We ran r2SCAN ΔSCF on r2SCAN+rVV10 geometries on a surface In atom (bonded to 5 O, and to N of the adsorbate; 1.5 Å below the adsorbate-free surface's top heavy atom) beside the adsorbed product of the step O-H* + Ta(NMe2)5 → O-Ta(NMe2)4* + HNMe2 on hydroxylated cubic bixbyite In₂O₃(111) (3.4 bridging OH/nm²) (coverage 0.56 per nm²) (remark: its lab check passed, but had no case like this; the product may have lower forms) and found that its ΔBE(In 3d5/2) vs. the substrate peak is 0.14 eV, its ΔBE_initial(In 3d5/2) vs. substrate peak is 0.20 eV and its ΔBE_final(In 3d5/2) vs. substrate peak is -0.06 eV.